Calculated properties

At the r2SCAN with spin–orbit coupling level, Ba5Sb4 [No. 64] (remark: The undoped crystal's own electrons and holes change the coefficient by 10 μV/K or more up to 10¹⁹ per cm³ at 600 K and up to 10²⁰ at 900 K, and the second set's often at heavier doping and lower temperature too. Those values hang on the gap, and on giving electrons and holes the same relaxation time. r2SCAN usually makes a gap too narrow. HSE06 gives these bands a gap of 0.69 eV) shows a undoped conductivity over relaxation time (300 K) of 0.00075 ×10¹⁸ per Ω m s, a undoped conductivity over relaxation time (600 K) of 0.15 ×10¹⁸ per Ω m s and a undoped conductivity over relaxation time (900 K) of 0.88 ×10¹⁸ per Ω m s. According to HSE06 with spin–orbit coupling, CuPt-type GaInAs2 has a undoped conductivity over relaxation time (a, 300 K) of 0.00046 ×10¹⁸ per Ω m s, a undoped conductivity over relaxation time (a, 600 K) of 0.058 ×10¹⁸ per Ω m s, a undoped conductivity over relaxation time (a, 900 K) of 0.37 ×10¹⁸ per Ω m s, a undoped conductivity over relaxation time (c, 300 K) of 0.00029 ×10¹⁸ per Ω m s, a undoped conductivity over relaxation time (c, 600 K) of 0.038 ×10¹⁸ per Ω m s and a undoped conductivity over relaxation time (c, 900 K) of 0.23 ×10¹⁸ per Ω m s.